Computed values

- monoclinic MoTb2Si2 (space group C2/m), elements: metals: r2SCAN minimum swap energy ΔE_swap over pairs of unlike atoms 1.91 eV
- cubic Ga2Ni3GeO8 (space group P213), elements: metals: r2SCAN+U minimum swap energy ΔE_swap over pairs of unlike atoms -0.16 eV
- tetragonal CoYGe (space group P4/nmm), elements: metals: r2SCAN (remark: another defect is cheaper) minimum swap energy ΔE_swap over pairs of unlike atoms 2.54 eV
- hexagonal Al2Ca2Ge2Te (space group P63mc), elements: metals: r2SCAN minimum swap energy ΔE_swap over pairs of unlike atoms 2.13 eV